Calculated properties

Task: estimate the HSE06@PBE result for LiBaGaP2 (I-4m2) (+1% uniaxial strain along [001]).
Answer: theoretical Eg^dir 1.260 eV

Task: estimate the LDA result for orthorhombic AlB7N8 (Cmm2, #35) (-0.5% uniaxial strain parallel to [100]).
Answer: theoretical energy band gap 3.85 eV

Task: estimate the mBJ result for GaSc2In2N5 (R3m).
Answer: average electron effective mass 0.26 m_e

Task: estimate the rigid-ion Morse (force field) result for tetragonal lithium calcium germanate (I-42m, #121) (-1% (001) biaxial strain).
Answer: energy relative to the unstrained structure 1.377 meV per atom and average in-plane stress (tensile positive) -1.975 GPa